formula  method  remark  energy change of the surface reaction, each species adsorbed on its own [eV]
reaction Ru(C2H5)Cp(CO)2* + O* → Ru(C2H5)(CO)2* + cyclo[CH(O)CHCHCHCH]* on Ru(0001)  rev-vdW-DF2  this method puts whole depositions too far uphill  0.22